DFT results

formula; space group; system; functional; mean V–neighbor distance (10 nearest neighbors) [angstrom]
orthorhombic TiVNbHfSi8; Amm2, No. 38; periodic 2/2 multilayer; GGA-PBEsol; 2.611